Calculated properties

RuCuAl [Fmmm, no. 69], neutral copper monovacancy (V_Cu), pure-element reservoirs, 24-atom supercell by PET-MAD-S 1.6 (machine-learned potential) → ΔEf 0.65 eV
bcc iron(110) slab [Im3̄m, no. 229], slab thickness = 6.0 Å by DFT (PBE) → average nearest-neighbor distance ⟨dNN⟩ 2.454 Å, separation of the film's two opposite outermost atomic planes 4.040 Å, minimum nearest-neighbour distance 2.454 Å
SnPbSSe [R3m, no. 160], neutral lead on the sulfur site (Pb_S), pure-element reservoirs, 28-atom supercell by DFT (PBEsol) (remark: doubtful) → ΔEf 2.50 eV
ordered HfSe₀.₅S₁.₅ [Cm, no. 8] by DFT-LDA (remark: doubtful: it includes the strain energy of another functional's geometry) → E_mix (ref. HfS₂ and HfSe₂, both P3̄m1) 1.264 meV/atom
monoclinic indium monoselenide, 2D sheet, 2-layer stack by PET-OMAD-S+D3(BJ) (machine-learned potential) → cleavage energy Ecl 0.85 J/m²
PdNiSi₂ [Pmn2₁, no. 31] by PET-OMat-S (machine-learned potential) → formation energy -0.45 eV/atom
Au4BrCl3 [Imm2] by PBE+D3(BJ) → hole effective mass mh* harmonically averaged over directions 0.390 m_0, Voigt–Reuss–Hill shear modulus 3.35 GPa, E_VRH 9.50 GPa, maximum zone-centre vibrational frequency of the computational cell 319.1 1/cm, E_mix (ref. AuCl and AuBr, both I41/amd) -0.233 meV/atom, Voigt-Reuss-Hill Poisson ratio ν_VRH 0.419
ilmenite lithium niobate(101̄1) slab, slab thickness = 13.0 Å by HSE06@PBE → computed band gap 5.57 eV; vs measured: bulk LiNbO3 (R3c): band gap 4.19 eV (ultraviolet reflectivity)